Simulation summary

Q: What does revPBE give for ZrGeSi2O8 in C2?
A: The formation enthalpy is -2.47 eV per atom.

Q: What does PBE give for VAl2 in I4/mmm (remark: not the ground state)?
A: The magnetic moment per atom is 0.22 μB/atom.

Q: What does PBEsol give for Ba2AlTaO6 in P4/mmm (remark: doubtful)?
A: The electron effective mass m* is 0.41 m₀.

Task: estimate the PBE result for CoAuC2Se2 in Pc (-1% biaxial strain in the (001) plane).
Answer: d_max from C to its first coordination shell 2.213 angstrom and strain perpendicular to the (001) plane 0.428 %

Q: What does PBEsol give for ScGe2NbO6 in Amm2 (-3% biaxial strain in the (001) plane, other dimensions held)?
A: The strain energy per atom is 22.68 meV/atom and the average in-plane stress (tensile positive) is -9.743 GPa.

In experiments on unstrained Ga2S3 (Cc), the band gap is 3.2 eV.
Q: What does HSE06 give for Ga2S3 in R-3c (+2.4% biaxial strain in the (0001) plane) (remark: doubtful: the step to a band edge, which was taken from another method's bands, may not hold here)?
A: The theoretical direct gap E_g,dir is 1.233 eV.

Q: What does PET-OMAD-S (machine-learned potential) give for AuCdGe8 in Cmmm?
A: The formation enthalpy is 0.15 eV per atom.

Task: estimate the HSE03 result for MgCd2SSe2 in Imm2.
Answer: theoretical bandgap 1.97 eV